Calculated properties

compound; symmetry; functional; remark; energy per atom referenced to the Cmcm structure [meV atom⁻¹]
silver(I) sulfide (Ag2S); P21/m; r2SCAN; doubtful: it includes the strain energy of another functional's geometry; 0.21
B1 lead monoselenide; -; GFN1-xTB (tight binding); -; 12.32
indium monoiodide (InI); Fm-3m; r2SCAN; -; 35.75
cubic strontium hafnium oxide; Pm-3m; MACE-MPA-0+D3(BJ) (machine-learned potential); -; 35.20